First-principles data

compound; space group; case; theory; remark; bulk modulus [GPa]; lab value
MgCu2SnTe4; I-42m, #121; -; r2SCAN; -; 48; -
Ba4Ge2N4Br2ICl; P1, #1; -; MACE-MPA-0 (machine-learned potential); -; 35; -
Mg4AuCu2Al; C2/m, #12; -; PBEsol; -; 72; -
RhCu2Al3; P-3m1; -; BEEF-vdW; -; 139; -
Hf2Si; I4/mcm; -; BEEF-vdW; -; 146; -
Mo4IrRhCo2; P4/mmm, #123; -; HSE06; -; 304; -
CaP2GeO6; R-3; on the lattice of CaB2GeO6; MACE-MPA-0 (machine-learned potential); -; 188; -
CsAg2OCl; P4/mmm, #123; -; MACE-MPA-0 (machine-learned potential); doubtful: it relaxed to a cell whose proportions differ from the given one's by over 8%; 20; -
ferrous sulfide (FeS); P63/mmc, #194; -; SevenNet-0 (machine-learned potential); -; 86; FeS (troilite): bulk modulus 82 GPa (single crystal, isothermal, diamond-anvil XRD)
MgGeS2; P4/mmm, #123; -; vdW-DF-cx; -; 69; -
Dy2Pt5Si2; P4/mmm, #123; -; PET-OMat-S (machine-learned potential); -; 156; -
RbAgC2; P42/mmc, #131; -; HSE06; -; 25; -
Ti3Ru4Zn; R-3m; -; PET-OMat-S (machine-learned potential); -; 196; -
CoNiV2P4; P-3m1, #164; -; SevenNet-l3i5 (machine-learned potential); -; 196; -
In2MoWN6; R3, #146; -; PBEsol; -; 175; -
CdHg3S3Se; Amm2; -; Stillinger-Weber (force field); -; 63; -
HfNb4; C2/m, #12; lattice fixed to that of TiNb4; r2SCAN; -; 188; -
GaVO4; Pnc2; -; r2SCAN; -; 200; -
MnRhCoSi; F-43m; -; MACE-MPA-0 (machine-learned potential); -; 206; -
Mn2FePtNi8; Cm; -; PBEsol; -; 214; -
Ti2SiWC4; P3m1, #156; -; MACE-MPA-0 (machine-learned potential); -; 157; -
MgZn4Se2Te3; R3m, #160; -; MACE-MPA-0 (machine-learned potential); -; 45; -
C4H14I2CoN2O6; P21/c; -; r2SCAN; -; 11; -
CaIn3; Pm-3m, #221; lattice fixed to that of CaPb3; r2SCAN; -; 21; -
Bi3O4At; P4/mmm, #123; -; PET-MAD-S 1.6 (machine-learned potential); -; 67; -
Cs2ScI5; P4/mmm, #123; -; HSE06; -; 8; -
CaAgAs; I41md; -; r2SCAN; -; 60; -
HgZnTe2; P63mc; -; Stillinger-Weber (force field); -; 48; -
PbPd6Bi; Amm2, #38; -; MACE-MPA-0 (machine-learned potential); -; 130; -
Pd8Al; I4/mmm, #139; -; EAM (force field); -; 172; -
Cd2Hg2SSe3; P3m1, #156; -; PBEsol; -; 53; -
silver gallium ditelluride (AgGaTe2); P-4m2, #115; -; PET-OMat-S (machine-learned potential); -; 40; AgGaTe2 (chalcopyrite, I-42d): bulk modulus 35.7 GPa